Computed values

optB88-vdW//rev-vdW-DF2 predicts that the reaction MoO2Br2* → MoO2Br* + Br* on Mo(110) precovered with 6.2 O per nm² (1.12 nm² cell) (remark: the same calculation in rev-vdW-DF2 missed its lab check on clean surfaces' barriers; the layer rearranges into a higher form than its reference, and a lower one may exist) has an energy of the transition state relative to the gas-phase reactant of -3.71 eV and an energy of the transition state less that on the clean surface, both relative to the gas of 1.41 eV.
r2SCAN on r2SCAN+rVV10 geometries gives a surface N atom (bonded to 2 H and Si, and to Hf of the adsorbate; donating an H bond to N; level with the adsorbate-free surface's top heavy atom; one of 3 alike) beside the adsorbed product of the step N-H* + HfCl4 → N-HfCl3* + HCl on β-Si3N4(0001) with 6.0 NH2 and 6.0 NH per nm² (coverage 0.67 per nm²) (remark: the product may have lower forms) a Bader charge of N (ground state) of -1.65 e, a Bader charge of N (with the core hole, counting its charge) of -1.48 e and a range of the initial-state N 1s shifts over the like atoms (highest less lowest) of 0.28 eV.
DFT-r2SCAN predicts that an O atom (bonded to 1 In, 1 Ga and 2 Zn; 3.26 Å from the defect) at an O vacancy (charge +2; the missing O was bonded to 3 In; nearest metals In at 2.3 Å, In at 2.4 Å, In at 3.0 Å, Ga at 3.5 Å and In at 3.6 Å) in amorphous InGaZnO4 of low density (5.53 g/cm³) (remark: not checked against measurements; a learned potential made the glass; includes a lasting rearrangement of the glass; without the cell's charged background, about 0.2 eV higher per unit of positive charge; with the core hole its sign may differ) has an initial-state O 1s binding-energy shift (relative to its element's mean in the defect-free film) of 0.68 eV and an initial-state O 1s binding-energy shift (relative to the same atom without the defect) of 0.09 eV.
ωB97M-V/SMD//B3LYP-D4 predicts that the second transition state in the aqueous cleavage of the Si-O bond of Si(OH)2F-OSi(OH)3 (a cluster model of SiO2) by acetic acid (3 further explicit waters, etchant at 1 mol/L, associative path; at this point: H transfer) has a Si-O Wiberg bond order (bond to the leaving group) of 0.44, an intrinsic atomic orbital charge on the central Si of 1.93 e and an intrinsic atomic orbital charge on the leaving O of -0.93 e.
r2SCAN-D4//ωB97X-D3(BJ) gives the gas-phase dissociation VO(OMe)2 → VO(OMe) + OCH3 (remark: not checked against measurements) a bond dissociation energy at 0 K of 4.62 eV.
r2SCAN-D4//ωB97X-D3(BJ) predicts that the gas-phase dissociative ionization e⁻ + GaF3(thf) → GaF2(thf)⁺ + F + 2 e⁻ (thf: tetrahydrofuran) (remark: not checked against measurements) has a thermochemical threshold energy at 0 K of 12.38 eV.
DFT-r2SCAN predicts that polar o-Hf$_{0.5}$Zr$_{0.5}$O$_{2}$ with 6.25% of the cations replaced by Ti (polar-phase (111) in-plane lattice, ε$_{∥}$ = 0%, this phase in its lowest-energy epitaxial orientation, single quasirandom Hf$_{15}$Zr$_{15}$Ti$_{2}$O$_{64}$ supercell) (remark: not checked against measurements) has an energy relative to the polar Pca21 film of 0.0 meV per formula unit.
r2SCAN on r2SCAN+rVV10 geometries gives an O atom (in CO; bonded to C) of reacted COS (split into CO (on Ir) and S (on Ir)) on pristine Ir(111) (adsorbed at an areal density of 0.98/nm²) (remark: other products may be lower) a Bader charge of O (ground state) of -1.12 e, a Bader charge of O (with the core hole, counting its charge) of -0.70 e and an adsorbate's gain of Bader electrons with the core hole (which overstates the charge transfer) of 0.92.
LAK on r2SCAN geometries predicts that an O atom (bonded to 3 In and 1 Zn; 3.96 Å from the defect) at an O vacancy (charge +2; the missing O was bonded to 2 In, 1 Ga and 1 Zn; nearest metals Zn at 2.0 Å, In at 2.2 Å, Ga at 2.3 Å, In at 2.6 Å and Zn at 3.1 Å) in amorphous oxide with a metal composition of In:Ga:Zn = 4:2:3 (remark: such values missed their lab check; a learned potential made the glass) has a quadrupole coupling C_Q of ¹⁷O of -3.52 MHz.
DFT-PBEsol gives the Si adatom on Si/V-terminated C40 VSi2(11-20) (ideal cut, lowest-energy termination) (remark: not checked against measurements; this ideal face wouldn't be stable in equilibrium) an effective formation energy (against the bulk, stoichiometric crystal at 300 °C) of -0.19 eV.
HISS gives an O vacancy near the interface of HfO2/SiO2 on Si(001) (2.1 Å into the amorphous SiO2 from interface 3, the second interface of SiO2 with HfO2, total charge 0, reaction: Si-Si + H2 → Si-H + H-Si) (remark: one path at one site in one model; may include a change elsewhere in the stack; not checked against measurements) a forward barrier of 2.05 eV, a reverse barrier of 3.83 eV and a reaction energy (final less initial state) of -1.77 eV.
rev-vdW-DF2 predicts that Ti grown pseudomorphically on Re(0001) (remark: the same calculation in r2SCAN+rVV10 missed its lab check on wetting) has an energy per atom to add monolayer 1 from the unstrained bulk metal (negative if it wets) of -0.34 eV, an energy per atom to add monolayer 2 from the unstrained bulk metal of 0.09 eV, an energy per atom to add monolayer 3 from the unstrained bulk metal of 0.11 eV, a change in surface energy from the first monolayer, against the bulk metal of -0.81 J/m², a binding energy per atom of the first monolayer against free atoms (positive if bound) of 5.72 eV and an energy per atom to bury the first monolayer under the substrate's top layer of 0.07 eV.
HSE06 on r2SCAN geometries predicts that β-Ga2O3 (C2/m) with Br on 5.56% of the O sites (3.2×10²¹ cm⁻³) (periodic array of neutral dopants, site beside 3 Ga (1 of them tetrahedral), at the undoped r2SCAN lattice, no spin-orbit coupling) (remark: not checked against measurements; forms that distort the whole host were lower) has a shift on doping of the lowest level into which the valence band edge splits of -0.352 eV, a spectral weight of the lowest level into which the valence band edge splits of 21 %, a shift on doping of the second-lowest level into which the valence band edge splits of -0.277 eV, a spectral weight of the second-lowest level into which the valence band edge splits of 11 %, a shift on doping of the third-lowest level into which the valence band edge splits of 0.381 eV and a spectral weight of the third-lowest level into which the valence band edge splits of 54 %.
RPBE + harmonic transition-state theory on rescaled r2SCAN geometries and vibrations predicts that boron interstitial migration in C1 Ti1 [Fm-3m] (in 1 bar B$_{2}$H$_{6}$ + 1 bar H$_{2}$, dilute limit assumed, compound phases excluded) (remark: not checked against measurements) has a log10 of the permeability in atoms/(m s) (100 °C) of -13.3, a log10 of the permeability in atoms/(m s) (400 °C) of 5.0 and a log10 of the permeability in atoms/(m s) (800 °C) of 13.5.
r2SCAN-D4//ωB97X-D3(BJ) gives the gas-phase dissociative ionization e⁻ + [Al(NMe2)3]2 → Al(NMe2)3⁺ + Al(NMe2)3 + 2 e⁻ (remark: not checked against measurements) a thermochemical threshold energy at 0 K of 9.20 eV.
r2SCAN+rVV10 gives one CH4 molecule in hydrogenated amorphous silicon carbonitride (SiCN:H) with 21% H (modelled as Si46N32C26H28) (at one cell's lowest site, centred 1.74 Å from the nearest atom of the undisturbed glass, closest contact H to H 2.13 Å) (remark: not checked against measurements; the glass is a bond-switching model; bonds of the glass change; for the intact gas, which may also react with the glass; counted from a lower form of the glass) a solution energy (from the free gas, negative if bound) of -0.33 eV and a zero-point correction to the solution energy of 0.05 eV.
r2SCAN+rVV10 predicts that the reaction Hf(OiPr)4 → C12H27HfO4* + H* (by C-H scission, with the H going to the surface's N; Hf(OiPr)4 = tetraisopropoxohafnium) on bare TiN(100) (1.78 nm² cell) (remark: this method missed its lab check on barriers) has an activation barrier (from the adsorbed state) of 1.29 eV and a transition-state energy (relative to the separated reactants) of -2.80 eV.
DFT (LDA) gives wurtzite-type AlN with zinc substituted on 25% and hafnium on 25% of the cation sites (single-domain, fully relaxed Al$_{24}$Zn$_{12}$Hf$_{12}$N$_{48}$ supercell, one special quasi-random structure) (remark: not checked against measurements) a piezoelectric constant e33 of 3.16 C/m², a piezoelectric constant e31 of -0.62 C/m², a piezoelectric constant e15 of -0.31 C/m² and a piezoelectric constant e31,f of a clamped film of -2.79 C/m².
r2SCAN+rVV10 gives a substrate-free ZrO$_{2}$ film 6 cation layers thick, cut parallel to the (110) plane of the tetragonal P42/nmc crystal (Miller indices referred to a 3.6 × 3.6 × 5.2 Å cell, 1 H$_{2}$O adsorbed per 26 Å² surface cell on each side) (remark: not checked against measurements) an energy of the crystal that it was cut from relative to the bulk monoclinic (P21/c) phase of 60.9 meV per cation.
ωB97X-D3(BJ) predicts that gaseous Ir(acac)3 (name: tris(acetylacetonato)iridium) has a zero-point energy of 9.369 eV.
PBE0-D3(BJ) predicts that gaseous TaCl4(OAc) has a shortest Ta-Cl distance (centre to ligand) of 2.269 Å, a longest Ta-Cl distance (centre to ligand) of 2.319 Å, a shortest Ta-O distance (centre to ligand) of 2.137 Å, a longest Ta-O distance (centre to ligand) of 2.141 Å, an intrinsic atomic orbital charge on the central Ta of 1.47 e and a Bader charge on the central Ta of 2.76 e.
B2GP-PLYP-D3(BJ)//ωB97X-D3(BJ) predicts that the gas-phase dissociative electron attachment e⁻ + MoMeCl3 → MoCl3 + CH3⁻ (remark: not checked against measurements) has a thermochemical threshold energy at 0 K of 2.37 eV.
r2SCAN+rVV10 gives the AsH$_{3}$/C54-TiSi$_{2}$(001) adsorption system with a bare substrate (coverage 0.64 × 10¹⁴ cm⁻², molecular state) (remark: not checked against measurements; the thin slab distorts; the surface is metastable, as it has a lower form; at best metastable, as a reacted form is lower in r2SCAN+rVV10) an adsorption energy (negative if bound) of -0.96 eV.
transition-state theory on HSE06-D3(BJ)//r2SCAN+rVV10 predicts that the reaction HfCl4 → HfCl3* + Cl* at a full inhibitor layer of (dimethylamino)trimethylsilane (bound by SiMe3(NMe2) + H* → SiC3H9* + C2H7N; 2.8 per nm²) on Cu$_{2}$O(100) with 5.6×10¹⁴ cm⁻² bridging OH (copper native oxide model) (supercell area 1.43 nm², p$_{gas}$ = 10 Pa) (remark: not checked against measurements; a product has no bond to the surface, and might desorb; a surface atom is drawn up, over an unknown barrier; with estimated vibrations) has a log10 of the reverse rate constant in s⁻¹ (250 °C) of -6.8.